When the junction between AlP<sub>0.875</sub>As<sub>0.125</sub> and GaP<sub>0.875</sub>As<sub>0.125</sub> grown on GaP(110) is calculated with HSE06 + spin-orbit coupling, the ΔE<sub>c</sub> (GaP0.875As0.125 relative to AlP0.875As0.125) is 0.604 eV, the ΔE<sub>v</sub> (AlP0.875As0.125 relative to GaP0.875As0.125) is -0.567 eV, the computed bandgap of AlP0.875As0.125 is 2.050 eV and the computed bandgap of GaP0.875As0.125 is 2.086 eV.